DFT results

wurtzite GaN doped with 41.7% Sc on the cation sites, (0001) film with ε$_{xx}$ = ε$_{yy}$ = +1% in the film plane, one Ga$_{28}$Sc$_{20}$N$_{48}$ SQS supercell, all dipoles reversed together via the layered hexagonal structure
functional: HSE06 on r²SCAN+rVV10 geometries
computed band gap (at the transition state): 2.9 eV